Computed values

| crystal | space group | theory | result |
|---|---|---|---|
| orthorhombic Y2NiIrAl4 intermetallic | #38 | r²SCAN | interband ε2 (0.5 eV) 59; interband ε2 (0.75 eV) 30; interband ε2 (1 eV) 21; interband ε2 (1.25 eV) 22; interband ε2 (1.5 eV) 25; interband ε2 (2 eV) 17 |
| CaAuZn$_4$ | #63 | r²SCAN | interband ε2 (3 eV) 5.4; interband ε2 (5 eV) 4.4 |
| La$_5$Ru$_2$Bi | #140 | r²SCAN | interband ε2 (3 eV) 16; interband ε2 (5 eV) 7.8 |
| CePd2Ga3 | P6/mmm | r²SCAN | interband ε2 (0.5 eV) 67; interband ε2 (0.75 eV) 31; interband ε2 (1 eV) 27; interband ε2 (1.25 eV) 24; interband ε2 (1.5 eV) 21; interband ε2 (2 eV) 13 |
| MnNiGa$_2$ | #123 | r²SCAN | interband ε2 (3 eV) 12; interband ε2 (5 eV) 10 |
| Pd$_4$Zn$_2$GaSn | #123 | r²SCAN | interband ε2 (3 eV) 8.9; interband ε2 (5 eV) 8.1 |
| Y$_3$IrGa$_3$ | #12 | r²SCAN | interband ε2 (3 eV) 11; interband ε2 (5 eV) 8.7 |
| CaNi$_2$Ga$_5$ | #71 | r²SCAN | interband ε2 (3 eV) 14; interband ε2 (5 eV) 7.9 |
| La$_2$Ag$_3$ | #139 | r²SCAN | interband ε2 (0.5 eV) 54; interband ε2 (0.75 eV) 36; interband ε2 (1 eV) 22; interband ε2 (1.25 eV) 24; interband ε2 (1.5 eV) 20; interband ε2 (2 eV) 16 |
| ScMgCu$_4$Sn$_2$ | #123 | r²SCAN | interband ε2 (0.5 eV) 28; interband ε2 (0.75 eV) 24; interband ε2 (1 eV) 27; interband ε2 (1.25 eV) 34; interband ε2 (1.5 eV) 42; interband ε2 (2 eV) 28 |
| YMgPt$_4$Si$_2$ | #38 | r²SCAN | interband ε2 (3 eV) 13; interband ε2 (5 eV) 8.0 |
| HfNbC | #31 | r²SCAN | interband ε2 (0.5 eV) 32; interband ε2 (0.75 eV) 29; interband ε2 (1 eV) 26; interband ε2 (1.25 eV) 22; interband ε2 (1.5 eV) 20; interband ε2 (2 eV) 16 |